Computed values

| Formula | Case | Theory | Lattice parameter a [Å] | b-axis lattice constant [Å] | c-axis length [Å] | Mean dopant–neighbour distance over the 6 closest atoms [Å] | Change in average atomic volume [%] |
|---|---|---|---|---|---|---|---|
| scrutinyite-type stannic oxide | Mn substituting for Sn, 12.5% Mn substitution | DFT-HSE06 | 4.669 | 5.681 | 5.174 | 1.929 | -3.061 |